First-principles data

Within PET-OMAD-S (machine-learned potential), Ta5NbRu6 (C2/m) is found to have a lowest zone-center optical phonon frequency (negative if imaginary) of 59.60 cm-1.
trigonal BAl₃N₄ (P3m1) was studied in DFT (PBE), where its lowest zone-center optical phonon frequency (negative if imaginary) equals 161.0 cm-1 and its ⟨ε∞⟩ equals 4.739.